Computed values

crystal	space group	system	method	remark	result
monoclinic HfO<sub>2</sub>	P2<sub>1</sub>/c, No. 14	substitutional S impurity at the O site (S<sub>O</sub>), charge +1, spin 1/2, on the O site with 3 Hf at a mean 2.08 Å, about C1 symmetry, nucleus: O with 3 Hf at 2.07 to 2.14 Å, 2.58 Å from the atom with the most spin	r²SCAN on HSE06 geometries	this charge is never the stable one	¹⁷O NQCC -1.21 MHz; site spin magnetisation (Voronoi-cell integration) 0.029 electrons
quartz (O<sub>2</sub>Si)	P3<sub>2</sub>21, No. 154	Al–F defect pair (Al<sub>Si</sub>–F<sub>O</sub>), charge +1, spin 1/2, about C1 symmetry, nucleus: O with 1 Si at 1.65 Å and 1 Al at 1.72 Å, with the most spin	r²SCAN on HSE06 geometries	HSE06, which gave the structure, may spread the hole too far; the sign means little, as η is near 1	¹⁷O NQCC 5.51 MHz